Simulation summary

KRuO3 (space group R-3), (0001) biaxial strain, ε = +4.5%
functional: DFT (r2SCAN)
lattice parameter a: 5.615 Å
lattice parameter c: 16.80 Å
ρ_calc: 4.087 g cm⁻³
nearest-neighbor distance averaged over all atoms: 2.113 Å
minimum first-shell coordination distance d_min of Ru: 1.982 Å
distance from ruthenium to the furthest atom in its first coordination sphere: 1.990 Å

Hf5PbSe8 (space group C2/m), (100) biaxial strain, ε = +2%
functional: r²SCAN+rVV10
volume per atom: 23.7 Å^3/atom

In3Al2P4As (space group R3m)
functional: GFN1-xTB (tight binding)
lowest zone-centre optic mode frequency (negative when imaginary): 21.76 cm-1

Ag2ZnGa2S5 (space group Cm), on the lattice of Ag2ZnIn2S5
functional: mBJ
theoretical smallest valence-to-conduction band gap at the same k-point: 1.359 eV

Rb2NaTa3Se9 (space group P-3m1)
functional: SevenNet-0 (machine-learned potential)
lowest zone-centre optic mode frequency (negative when imaginary): -95.92 cm-1

Y3Al3Ta2O14 (space group C2)
functional: DFT (PBEsol)
CBM effective mass: 1.83 m_e

MnCu5As (space group P4/mmm), at 20 GPa
functional: DFT (r2SCAN)
relative volume change: -11.76 %

TiAgAl3 (space group P3m1)
functional: MS-PBEl
theoretical energy band gap: 0.00 eV

rhombohedral perovskite KNbO3, shear strain of +0.75% between the [11-20] and [1-100] directions
functional: DFT (PBEsol)
theoretical smallest valence-to-conduction band gap at the same k-point: 3.027 eV

K3SF (space group Pm-3m)
functional: DFT (PBEsol)
strong-absorption edge at α = 10 × 10⁴ cm⁻¹: 3.481 eV
spectral reflectance at 589 nm: 11.74 %
index of refraction n for 589 nm light: 2.043
optical extinction coefficient at a wavelength of 589 nm: 0.000
index of refraction n for 193 nm light: 1.010
optical extinction coefficient at a wavelength of 193 nm: 1.125

Ta3V2CN4 (space group P3m1)
functional: r²SCAN+SOC
formation energy per atom: -1.09 eV per atom

VF3 (space group Pm-3m), AFM ↑↑↓↓
functional: hybrid DFT (HSE06)
magnetic moment: 0.00 μ_B/atom

Sn2GeTe3 (space group Immm)
functional: hybrid DFT (HSE06)
theoretical smallest valence-to-conduction band gap at the same k-point: 0.292 eV

BeSe (space group P63/mmc), at 8 GPa
functional: DFT (PBEsol)
volume per atom: 13.5 Å^3/atom

Au5Ge (space group C2/m)
functional: BEEF-vdW
remark: doubtful: it includes the strain energy of another functional's geometry
formation energy per atom: 0.11 eV per atom

KHg4Bi3 (space group P4/mmm), -3% biaxial strain in the (001) plane
functional: hybrid DFT (HSE06)
remark: doubtful
density of states within about 0.2 eV of the Fermi energy: 0.325 states/eV per atom